First-principles data

Within PBEsol, a neutral rhodium-site vacancy (10-fold site) in In7 Rh5 (space group I4mm, no. 107) (36-atom cell, Rh-rich) is found to have a defect formation energy of 0.98 eV.
Bismuth replacing silicon in Si1 W1 (space group P4/nmm, no. 129) (1 in 16) was studied in PET-OMAD-S (machine-learned potential), where its substitution energy equals 3.97 eV.
A neutral calcium-site vacancy in Ca1 S2 Sc1 (space group R3̄m, no. 166) (28-atom cell) was studied in HISS, where its density of states within about 0.4 eV of the Fermi level equals 0.310 states/eV per atom.
Within WC, platinum replacing aluminum (site 1 of 2) in D022 VAl₃ (1 in 27) is found to have a density of states within about 0.4 eV of the Fermi level of 0.461 states/eV per atom.
A neutral nickel-on-sulfur antisite defect (4-fold site) in Au1 Ni4 S8 (space group F4̄3m, no. 216) (26-atom cell, from the pure elements) was studied in r²SCAN+rVV10, where its defect formation energy equals 1.82 eV.
Within LDA, a neutral Li interstitial in TlFeF6 (space group R-3) (32-atom cell, from the pure elements) (remark: doubtful: it includes the strain energy of another functional's geometry) is found to have a defect formation energy of -3.99 eV.
A neutral platinum-site vacancy (site 4 of 5) in Co1 Mo1 Pt14 (space group P4/mmm, no. 123) (32-atom cell, from the pure elements) was studied in r²SCAN+rVV10 (remark: doubtful: it includes the strain energy of another functional's geometry), where its defect formation energy equals 1.62 eV.
Within r²SCAN, the (112̄0) S1 Se1 Tl1 Y1 surface (space group P6₃mc, no. 186) (6.0 Å film) is found to have an electron affinity of 2.60 eV.
CuPdCo8Ni (space group Cm) was studied in PET-OMat-S (machine-learned potential), where its bulk modulus equals 179 GPa.
A neutral interstitial oxygen atom in N3 Na1 (space group R3̄m, no. 166) (32-atom cell, N-rich) was studied in r²SCAN+D3(BJ)-ATM (remark: doubtful: it includes the strain energy of another functional's geometry), where its defect formation energy equals 0.10 eV.
The (100) surface of Zn2In3 (space group P4/mbm) (7.2 Å film) was studied in r²SCAN+SOC, where its density of states within about 0.2 eV of the Fermi level equals 0.332 states/eV per atom.
The (100) surface of HfZrNb2Si2 (space group I4mm) (3.8 Å film) was studied in r²SCAN, where its work function equals 3.78 eV.